* La9Co2NiBi3 (P-3m1), under uniaxial strain of +2.4% in the [1-100] direction: r2SCAN meta-GGA mean transverse strain -0.714 %
* MoRu (P-3m1): r2SCAN meta-GGA density of states within about 0.2 eV of the Fermi level 0.995 states/eV per atom